Formula & System & Method & Remark & Result \\
\hline
pristine monoclinic ZrO2(-111) & Si atom (in C3H9Si; bonded to 3 C, and to O of the surface) of reacted SiMe3F (split into C3H9Si (on O) and F (on Zr)), coverage 0.75 × 10¹⁴ cm⁻² & HSE06 ΔSCF on r²SCAN+rVV10 geometries & not checked against measurements; other products may be lower & core-level Si 2p3/2 binding-energy shift (relative to Si bonded to F and 3 C in gaseous SiMe3F) -1.10 eV \\
bare GaAs(110) & Si atom (in Cl2HSi; bonded to H and 2 Cl, and to As of the surface) of reacted SiHCl3 (split into Cl2HSi (on As) and Cl (on Ga)), coverage 0.74 per nm² & PBEsol ΔSCF on r²SCAN+rVV10 geometries & not checked against measurements; other products may be lower & Si 2p3/2 BE relative to that of Si coordinated to H and 3 Cl in SiHCl3 vapor -2.54 eV \\